Task: estimate the r2SCAN meta-GGA result for Sc₂InH₂ [I4/mmm, tetragonal].
Answer: enthalpy of formation -0.7 eV/atom

Task: estimate the r2SCAN+rVV10 result for sulvanite Cu₃NbTe₄.
Answer: enthalpy of formation -0.3 eV/atom

Q: What does r2SCAN meta-GGA give for Hg2WTe2O8 [P-1]?
A: The enthalpy of formation is -1.2 eV/atom.

Task: estimate the r2SCAN+rVV10 result for Tl2I4O3 [Cm] (no spin).
Answer: enthalpy of formation -0.5 eV/atom

Q: What does HSE06 hybrid DFT give for CdO [P42/mnm]?
A: The enthalpy of formation is -1.0 eV/atom.
Experiment gives CdO (cubic, Fm-3m) a formation enthalpy of -254.6 kJ/mol (293 K).

Task: estimate the r2SCAN+rVV10 result for MgGa₂Br₈ [P3̄, trigonal].
Answer: enthalpy of formation -1.1 eV/atom

Q: What does r2SCAN meta-GGA give for K₂Hf(BO₃)₂ [R3̄m, rhombohedral]?
A: The enthalpy of formation is -2.9 eV/atom.

Q: What does r2SCAN meta-GGA give for Ca4Pt3 [P4/mmm]?
A: The enthalpy of formation is -0.9 eV/atom.

Q: What does HSE06 hybrid DFT give for CaIrO3-type aluminium oxide [Cmcm, orthorhombic]?
A: The enthalpy of formation is -2.9 eV/atom.
In the lab, Al2O3 (phase not stated) shows a formation enthalpy of -1676 kJ/mol (298.15 K).

Q: What does r2SCAN+rVV10 give for Zn₂P₂S₆ (zinc hexathiohypodiphosphate) [P1̄, triclinic] (spin-unpolarized)?
A: The enthalpy of formation is -0.5 eV/atom.

Task: estimate the r2SCAN+rVV10 result for SrTa₂Cl₁₂ [Pa3̄, cubic].
Answer: enthalpy of formation -1.9 eV/atom

Task: estimate the r2SCAN meta-GGA result for SnCN₂ [R3̄m, rhombohedral].
Answer: enthalpy of formation 0.3 eV/atom